Calculated properties

crystal & system & functional & remark & Hf 4f7/2 core-level shift with respect to the substrate line [eV] \\
\hline
hydroxylated monoclinic HfO2(-111), with 2.3 terminal OH and 2.3 bridging OH per nm² & surface Hf atom (bonded to 6 O, and to F of the adsorbate; 1.6 Å below the adsorbate-free surface's top heavy atom; one of 2 alike) beside intact adsorbed MoF6, coverage 0.76 per nm² & PBEsol ΔSCF on r2SCAN+rVV10 geometries & its lab check passed, but had no case like this; partly dissociated, with a bond stretched by over 18%; less sure for a transition metal in a compound & 0.25 \\